Computed values

We ran r2SCAN+rVV10 on a neutral Te atom on Ge's site in Ge(001)-(2×1):Cl (1.28 nm² simulation cell) (remark: this method missed its lab check) and found that its E_seg (layer 9 → layer 1), with that site's Cl released as ½ Cl2(g), negative if favorable is -0.33 eV.